Simulation summary

LDA gives a (100) slab of rutile VO2 in P42/mnm (9.1 Å slab) (remark: doubtful: it includes the strain energy of another functional's geometry) a specific surface energy of 1.03 J/m².

PET-MAD-S 1.6 (machine-learned potential) predicts that a (110) slab of Rb2ClBr in P4/mmm (11.6 Å slab) has a specific surface energy of 0.20 J/m².

MACE-MPA-0 (machine-learned potential) predicts that a (11-20) slab of rhombohedral GeSe in R3m (11.7 Å slab) has a specific surface energy of 0.17 J/m².

r²SCAN gives a (001) slab of Si2C in Fd-3m (8.1 Å slab) a specific surface energy of 0.66 J/m².